{"formula": "Heusler Co2NbAl", "xc": "r2SCAN meta-GGA", "E_AFM − E_FM at the same geometry [meV per magnetic atom]": 127.2, "Δ(E_AFM − E_FM) per +1% volumetric strain [meV per magnetic atom]": -3.13, "local moment size ratio m_FM/m_AFM": 0.92, "relative volume difference between parallel and antiparallel spin alignments (parallel minus antiparallel) [%]": -0.96}
{"formula": "Ho3Fe4Ge4", "sg": "Immm", "xc": "r2SCAN meta-GGA", "remark": "4f moments left out", "E_AFM − E_FM at the same geometry [meV per magnetic atom]": -97.0, "Δ(E_AFM − E_FM) per +1% volumetric strain [meV per magnetic atom]": 0.43, "local moment size ratio m_FM/m_AFM": 1.05, "relative volume difference between parallel and antiparallel spin alignments (parallel minus antiparallel) [%]": 0.14}
{"formula": "rhombohedral MnCo2Al4", "sg": "R-3m, no. 166", "xc": "r2SCAN meta-GGA", "E_AFM − E_FM at the same geometry [meV per magnetic atom]": -15.7, "Δ(E_AFM − E_FM) per +1% volumetric strain [meV per magnetic atom]": 0.22, "local moment size ratio m_FM/m_AFM": 0.98, "relative volume difference between parallel and antiparallel spin alignments (parallel minus antiparallel) [%]": 0.03}